Calculated properties

Calculations on Cd₄S₂SeTe [P4mm] with HSE yield a theoretical band gap of 0.00 eV.
Calculations on NbPt₂S₂Te₄ [P3m1] (+2% (0001) biaxial strain, out-of-plane dimension fixed) with PBE+D3(BJ) yield a theoretical band gap of 0.00 eV.
Calculations on ScAgI₄ [P2/m] with HSE yield a theoretical band gap of 1.91 eV.
With HSE06@PBE, we obtain for HfSSe [P3m1] (under uniaxial strain of -0.75% in the [1-100] direction) a theoretical band gap of 1.25 eV.
With LAK, we obtain for GeSi₂C₃ [P3m1] a theoretical band gap of 1.79 eV.
Calculations on InGa₇Se₇S [P3m1] (+1.5% shear, axes [1-100] and [0001]) with HSE06@PBE yield a theoretical band gap of 1.61 eV.
With GLLB-SC, we obtain for ZnSe [P3m1] a theoretical band gap of 2.30 eV. In experiments on ZnSe (zincblende, F-43m), the band gap is 2.7 eV (298 K).
Calculations on TaNb3As2P2 [Pmm2] with rSCAN yield a theoretical band gap of 0.00 eV.
With HSE06@PBE, we obtain for Sn2S3Se [P3m1] (-2.4% biaxial strain in the (0001) plane) a theoretical band gap of 1.04 eV.
Calculations on TaNbO₅ [C2/m] (under uniaxial strain of -1.2% in the [010] direction) with AM05 yield a theoretical band gap of 1.89 eV.
Calculations on TiCoIrAl [P4mm] (constrained to the TiCoNiAl lattice) with GGA-PBE yield a theoretical band gap of 0.00 eV.
With HSE06@PBE, we obtain for PbZnTe2 [P3m1] a theoretical band gap of 0.81 eV.